Relaxed structures from a DFT study of a vacancy of O next to interstitial H in La2O3 (P-3m1); on the O site with 6 La at 2.73 Å

They can include metastable forms, forms that only their symmetry keeps from distorting, and reference structures, such as a clean host or a free molecule. Many lattices were held, and may come from another functional. Learned potentials proposed many of the starting structures, and made any amorphous part.

A supercell with the defect (1 H, 48 La and 71 O atoms, charge +1), relaxed in r2SCAN:
120
Lattice="0 13.6321 0 11.8057 -6.816 0 0 -6.816 -12.254" pbc="T T T"
La 3.923 -4.549 -10.75
La 5.927 -7.957 -10.742
La 9.835 -7.931 -10.738
La 7.853 -4.558 -10.739
La 0 -4.459 -10.709
La 9.762 -1.184 -10.714
La 1.971 -1.115 -10.738
La 5.88 -1.141 -10.742
La 0.001 2.283 -10.748
La 3.953 2.258 -10.738
La 7.885 2.266 -10.75
La 2.045 5.633 -10.715
O 7.887 -9.092 -10.085
O 1.921 -5.71 -10.138
O 5.892 -5.687 -10.084
O 9.834 -5.666 -10.083
O 3.92 -2.275 -10.085
O 7.841 -2.288 -10.068
O 0 -2.245 -10.066
O 5.916 1.129 -10.085
O 9.886 1.105 -10.137
O 1.973 1.15 -10.083
O 3.966 4.529 -10.069
O 0.001 4.593 -10.138
O 5.921 -7.956 -8.296
O 9.843 -7.934 -8.288
O 3.909 -4.555 -8.322
O 0 -4.521 -8.299
O 7.857 -4.55 -8.285
O 9.815 -1.156 -8.31
O 1.963 -1.119 -8.288
O 5.886 -1.14 -8.296
O 0 2.292 -8.314
O 3.951 2.266 -8.285
O 7.898 2.26 -8.321
O 1.992 5.661 -8.31
La 9.845 1.12 -7.651
La 1.962 7.937 -7.652
La 5.883 -5.688 -7.64
La 9.833 -5.661 -7.637
La 0 -2.254 -7.612
La 3.918 -2.279 -7.638
La 7.844 -2.276 -7.616
La 5.925 1.128 -7.641
La 1.974 1.155 -7.637
La 3.963 4.54 -7.617
La 7.888 4.538 -7.637
La 0.001 4.553 -7.648
O 7.872 -0.001 -6.152
O 0.001 6.801 -6.168
O 3.933 6.816 -6.152
O 7.872 -6.817 -6.103
O 1.968 -3.409 -6.128
O 5.874 -3.408 -6.127
O 9.843 -3.408 -6.127
O 0 0.014 -6.087
O 3.933 0 -6.103
O 1.963 3.408 -6.128
O 5.931 3.408 -6.127
O 9.838 3.409 -6.126
La 9.844 -7.938 -4.603
La 3.918 -4.539 -4.617
La 7.843 -4.54 -4.637
La 9.832 -1.156 -4.617
La 1.961 -1.121 -4.604
La 5.88 -1.128 -4.614
La 0 2.263 -4.607
La 3.962 2.276 -4.638
La 7.887 2.278 -4.617
La 1.974 5.661 -4.618
La 5.924 5.688 -4.614
La 0 9.069 -4.642
O 7.855 -2.267 -3.969
O 5.919 1.14 -3.958
O 9.843 1.118 -3.966
O 3.95 4.549 -3.969
O 1.963 7.934 -3.966
O 5.886 7.956 -3.958
O 0 11.336 -3.955
O 9.813 -5.662 -3.945
O 3.908 -2.261 -3.933
O 1.991 1.155 -3.945
O 0 4.523 -3.941
O 7.897 4.555 -3.932
O 7.84 -4.53 -2.185
O 9.832 -1.151 -2.172
O 5.891 -1.13 -2.17
O 3.965 2.287 -2.186
O 7.886 2.274 -2.17
O 1.973 5.665 -2.172
O 5.915 5.687 -2.169
O 0 9.059 -2.188
O 3.919 9.091 -2.17
O 1.92 -1.106 -2.118
O 0 2.222 -2.118
O 9.886 5.709 -2.117
La 9.762 -5.634 -1.541
La 3.922 -2.267 -1.504
La 7.852 -2.259 -1.516
La 5.926 1.141 -1.512
La 9.834 1.113 -1.517
La 2.044 1.183 -1.541
La 0 4.532 -1.507
La 7.884 4.549 -1.504
La 3.953 4.557 -1.516
La 1.971 7.929 -1.516
La 5.879 7.957 -1.512
La 0 11.274 -1.545
O 5.902 -3.408 -0.001
O 9.839 -3.41 0
H 0.003 -0.002 0
O 3.936 0 -0.001
O 7.869 -0.001 0
O 1.968 3.407 -0.001
O 5.903 3.408 0
O 9.837 3.41 0
O 0.001 6.814 0
O 3.937 6.816 -0.001
O 7.871 6.815 0.001
O 1.969 10.225 0
